[r2SCAN+rVV10] LiSbF₆ (lithium hexafluoroantimonate) in R3̄, #148: bulk modulus = 27 GPa
[DFT-r2SCAN] Fe3 Ni2 in I4/mmm, #139: maximum local magnetic moment = 2.96 μ_B, μ_0M_s = 2.02 T, absolute spin polarisation at the Fermi level = 60 %, energy of the lowest non-ferromagnetic order relative to the ferromagnetic state = 63 meV per magnetic atom; vs experimental value: Fe0.6Ni0.4 (alloy, Fm-3m): ordered moment = 2.44 μB (polycrystal, for Fe, 298 K, disordered, neutron scattering); Fe0.6Ni0.4 (alloy, L1_0, P4/mmm): saturation magnetisation = 1.847 T (film)
[DFT-r2SCAN] Fe3 Ga4 Si1 in P1̄, #2: shear modulus of elasticity = 58 GPa, Young's modulus = 148 GPa
[DFT-HSE06] Cs₂UO₄ (cesium uranate) in I4/mmm, #139: theoretical minimum direct energy gap = 3.80 eV
[DFT-r2SCAN] InGa3O6 in Cm: bulk modulus = 164 GPa
[DFT-r2SCAN] MgZnTi2O6 in R3: density ρ = 4.55 g/cm3, formation energy with respect to competing phases = 4 meV atom⁻¹, cohesion energy = 5.91 eV/atom
[r2SCAN+rVV10] alpha-germanium selenide in Pnma, #62: shear modulus of elasticity = 20 GPa, Young's modulus = 49 GPa
[r2SCAN+rVV10] Sb3 Y5(101̄0) surface in P6₃/mcm, #193: WF = 3.76 eV
[G₀W₀@r2SCAN] Ag1 Nd5 Se8 in I4̄, #82 (remark: 4f levels left out): smallest direct quasiparticle gap from G0W0 on top of r2SCAN = 2.69 eV, r2SCAN-based G0W0 direct–fundamental gap difference = 0.19 eV
[r2SCAN+rVV10] Zr5As2Te4 in C2/m: atomic volume = 24.8 A^3/atom
[DFT-r2SCAN] W15Rh48Cu in Fmm2: formation energy from the elements = -0.26 eV/atom
[DD-r2SCANH] K1 Na1 S3 in Cmc2₁, #36: theoretical band gap = 3.28 eV
[DFT-r2SCAN] Pd5Se8 in F-43m, (100) surface: WF = 5.31 eV
[r2SCAN+rVV10] Ir3AsSe7 in R3: bulk modulus = 111 GPa
[r2SCAN+rVV10] Cd1 In4 S1 Sb4 in R3m, #160: degree of elongation of the equilibrium particle shape = 1.07, equilibrium crystal shape (ECS) flatness = 1, Wulff area fraction of the main facet family = 51 %, average surface energy of the equilibrium crystal shape = 0.51 J/m^2, formation energy of a 5-nanometer particle = -0.143 eV/atom, ECS sphericity = 0.911
[r2SCAN+rVV10] Ge1 Sc2 Se4(311) surface in Fd3̄m, #227: surface energy = 0.60 J/m^2